First-principles data

With r2SCAN meta-GGA, we obtain for Ag2 Ca1 Ga1 S4 (space group I-42m) a formation energy from the elements of -0.92 eV atom⁻¹.
Calculations on BaSrCa4P2Sb2 (space group I4mm) with DFT (PBEsol) yield a formation energy from the elements of -1.01 eV atom⁻¹.
With PET-OMAD-S (machine-learned potential), we obtain for Cd3 Pb1 Se2 Sn1 Te3 (space group C2) a formation energy from the elements of -0.35 eV atom⁻¹.
With rVV10, we obtain for a two-dimensional (2D) nanosheet of Se4 Sn1 V1 (space group C2/m) (1 layer) a formation energy from the elements of -0.33 eV atom⁻¹.
Calculations on Ga1 Mg1 Pd1 (space group Pnma) with r2SCAN+rVV10+SOC (remark: doubtful: it includes the strain energy of another functional's geometry) yield a formation energy from the elements of -0.58 eV atom⁻¹.
Calculations on Hf1 Ir2 Zn1 (space group Fm-3m) with HSE06 hybrid DFT (remark: doubtful: it includes the strain energy of another functional's geometry) yield a formation energy from the elements of -0.89 eV atom⁻¹.
With r2SCAN meta-GGA, we obtain for Bi1 Sb1 Sc8 Te6 (space group Fmm2) a formation energy from the elements of -1.29 eV atom⁻¹.
Calculations on YRu2GeSi (space group I4mm) with r2SCAN meta-GGA yield a formation energy from the elements of -0.85 eV atom⁻¹.
With r2SCAN+SOC, we obtain for P1 Pt6 Y2 (space group R-3m) (remark: doubtful: it includes the strain energy of another functional's geometry) a formation energy from the elements of -1.07 eV atom⁻¹.
When CdSe (P63mc) is measured, the formation enthalpy is -144.8 kJ/mol (hexagonal, 298 K). With WC, we obtain for wurtzite CdSe (space group P6₃mc) (remark: doubtful: it includes the strain energy of another functional's geometry) a formation energy from the elements of -0.56 eV atom⁻¹.
With HSE06 hybrid DFT, we obtain for Co1 Si1 Zr1 (space group P2₁/m) (remark: doubtful: it includes the strain energy of another functional's geometry) a formation energy from the elements of -0.68 eV atom⁻¹.
With DFT (PBEsol), we obtain for Ru2Rh2Co3 (space group R3m) a formation energy from the elements of 0.11 eV atom⁻¹.
Calculations on Cu8In6Sn6Bi3Sb (space group Pm) with DFT (PBEsol) yield a formation energy from the elements of 0.02 eV atom⁻¹.
Calculations on O1 Sc3 (space group P6₃22) with DFT (PBEsol) yield a formation energy from the elements of -1.52 eV atom⁻¹.
With DFT (PBEsol), we obtain for ordered Hf₁.₅Zr₁.₅GaO (space group Cm) a formation energy from the elements of -1.40 eV atom⁻¹.
With LAK, we obtain for C5 Nb4 (space group I4/m) (remark: doubtful: it includes the strain energy of another functional's geometry) a formation energy from the elements of -0.13 eV atom⁻¹.
With DFT (PBEsol), we obtain for Co4 Cr2 Rh1 V1 (space group I4/mmm) a formation energy from the elements of -0.04 eV atom⁻¹.
Calculations on Mg4La2PtCu (space group Amm2) with optB86b-vdW (remark: doubtful: it includes the strain energy of another functional's geometry) yield a formation energy from the elements of -0.44 eV atom⁻¹.
Calculations on La6As3Bi2Sb (space group C2/m) with SevenNet-l3i5 (machine-learned potential) yield a formation energy from the elements of -1.30 eV atom⁻¹.
With mBEEF, we obtain for a sheet of Mo2SSeTe2 (space group C2/m) (1 layer) (remark: doubtful: it includes the strain energy of another functional's geometry) a formation energy from the elements of -0.48 eV atom⁻¹.
With r2SCAN meta-GGA, we obtain for LiMgPtSb (space group F-43m) a formation energy from the elements of -0.66 eV atom⁻¹.
Calculations on a two-dimensional (2D) nanosheet of ordered W₀.₅Mo₀.₅S₀.₅Te₁.₅ (space group P2₁/m) (1 layer) with r2SCAN+rVV10 yield a formation energy from the elements of -0.29 eV atom⁻¹.
Calculations on Ag5 Zr1 (space group C2/m) with HSE06 hybrid DFT (remark: doubtful: it includes the strain energy of another functional's geometry) yield a formation energy from the elements of 0.03 eV atom⁻¹.
Calculations on Se3 Sn2 (space group P-3m1) with MS0 (remark: doubtful: it includes the strain energy of another functional's geometry) yield a formation energy from the elements of -0.33 eV atom⁻¹.